DFT results

| compound | space group | case | theory | result |
|---|---|---|---|---|
| Pb8S3Se3Te2 | Pm | - | TM | calculated largest spacing between adjacent energy levels near the Fermi level 0.559 eV; calculated ε(lowest unoccupied) − ε(highest occupied) 0.559 eV |
| MgIn2SnAs4 | I-42m | Zn-for-Mg substitution (Zn_Mg), 1 out of 4 | HSE06 | calculated largest spacing between adjacent energy levels near the Fermi level 0.753 eV; calculated ε(lowest unoccupied) − ε(highest occupied) 0.753 eV |
| GaAsS3Se | P1 | neutral He in an interstitial position (He_i), 36-atom simulation cell | mBJ | calculated largest spacing between adjacent energy levels near the Fermi level 2.209 eV; calculated ε(lowest unoccupied) − ε(highest occupied) 2.209 eV |
| Mg3HgZn2S6 | Cm | Au-for-Mg substitution (Au_Mg) (site 2 of 3), 1 out of 9 | DSH | calculated largest spacing between adjacent energy levels near the Fermi level 1.804 eV; calculated ε(lowest unoccupied) − ε(highest occupied) 1.392 eV; total magnetization of the cell 1 μB; highest spin moment of any atom 0.305 μB |